DFT results

[r²SCAN] Hf3ZrB4 (Pmm2): net magnetic moment μ = 0.00 μB per atom